| formula | system | method | remark | a_iso for ⁶⁹Ga [MHz] | ⁶⁹Ga hyperfine tensor eigenvalue closest to zero [MHz] | intermediate-magnitude ⁶⁹Ga A-tensor principal component [MHz] | principal ⁶⁹Ga HFCC (largest in magnitude) [MHz] |
|---|---|---|---|---|---|---|---|
| non-crystalline In-Ga oxide of metal composition In:Ga = 1:5 | Ga atom (neighbours O at 1.81, 1.82 and 1.87 Å; nearest metal Ga at 2.74 Å; 1.84 Å from the defect) at an O vacancy (charge +1; the missing O was bonded to 3 Ga; nearest metals Ga at 1.8 Å, Ga at 2.2 Å, Ga at 2.4 Å, Ga at 3.4 Å and Ga at 3.5 Å) | r2SCAN | not checked against measurements; a learned potential made the glass; this method's Ga and In couplings were 30 to 70% too small in two measured radicals; the isotropic part lacks core polarization; this form is never the stable one in HSE06 | 677 | 623 | 626 | 782 |